Computed values

Calculations on CeCo3B2 in P6/mmm with rVV10 yield a longitudinal acoustic velocity (vL) of 6.44 km/s, a speed of sound (shear) of 3.67 km/s and a Debye temp. of 540 K. Experiment gives CeCo3B2 (P6/mmm) a Debye temperature of 278 K (calorimetric, specific heat).
Calculations on L10 TiRh with B3LYP yield a spin moment per Ti atom of 0.25 μ_B.